Simulation summary

PBEsol ΔSCF on r2SCAN geometries run on monoclinic ZrO₂, Si_Zr–F_O, charge +1, on the O site with 3 Zr at 2.05 to 2.16 Å, atom: Si with 5 O at 1.71 to 1.83 Å, part of the defect (remark: such values missed their lab check; the frozen core may make Si's shifts 10 to 20% too large) finished: Si 2p XPS chemical shift vs. Si on the Zr site (q = 0) = 0.39 eV